1. HfZrO4 [Pc], Y on Hf's site, polar orthorhombic phase, Hf and Zr in alternate (001) planes, charge +1, spin 1, about C1 symmetry, nucleus: Zr with 7 O at 2.06 to 2.24 Å, 4.21 Å from the atom with the most spin: r2SCAN on HSE06 geometries (remark: a lower, rearranged state exists; the defect's images may have set the spin's place; the isotropic part is numerically unsure by about 3 MHz; the isotropic part lacks core polarization; in a test radical the isotropic part was over 25% off the all-electron value) isotropic hyperfine parameter a for zirconium-91 5.82 MHz
2. monoclinic ZrO2 [P21/c], Hf on Zr's site next to Ti on Zr's site, charge -1, spin 1/2, about C1 symmetry, nucleus: Zr with 7 O at 2.06 to 2.29 Å, 3.43 Å from the atom with the most spin: HSE06 (remark: hardly checked against measurements for such a metal; the isotropic part is numerically unsure by about 3 MHz; the isotropic part lacks core polarization) isotropic hyperfine parameter a for zirconium-91 -4.22 MHz